DFT results

Q: What does r2SCAN+rVV10 give for interstitial W inside the layer in free-standing monolayer WS2 (2H) under 4% biaxial tension (remark: not checked against measurements)?
A: The formation energy of the neutral defect relative to bulk bcc W is 4.28 eV, the formation energy in charge state 0 with the chemical potentials at the W-rich limit is 4.28 eV and the formation energy in charge state 0 with the chemical potentials at the S-rich limit is 6.67 eV.

Q: What does r2SCAN meta-GGA give for the 18 In atoms in amorphous phase of In-Ga-Zn-O with 1:2:1 cation stoichiometry (defect-free, quenched sample 4) (remark: not checked against measurements; a learned potential made the glass)?
A: The In 1s XPS binding energy shift from the all-In average (initial-state approximation, mean of the 7 sites coordinated to 5 O) is 0.09 eV and the In 1s XPS binding energy shift from the all-In average (initial-state approximation, mean of the 11 sites coordinated to 6 O) is -0.05 eV.

Q: What does optB88-vdW//rev-vdW-DF2 give for the elementary step cyclo[CH(O)CH₂CH₂CHCHCH]* → cyclo[CH(O)CH₂CHCHCHCH]* + H* on the Ru(101̄5) surface (remark: the same calculation in rev-vdW-DF2 missed its lab check)?
A: The activation energy (E_a) relative to the adsorbed reactant state is 0.30 eV.

Q: What does ωB97M-V/SMD//B3LYP-D4 with 12 explicit outer waters give for the aqueous equilibrium [RuO2(H2O)4]²⁺ ⇌ [RuO2(OH)(H2O)2]⁺ + H2O + H⁺ (remark: this method missed its lab check; the method's mean absolute error on like measurements is 1.6 log units; a closed shell was kept, though an open one is lower)?
A: The −log₁₀ K_a (T = 25 °C) is -4.9 and the Δ_rG⦵(25 °C) is -28.2 kJ/mol.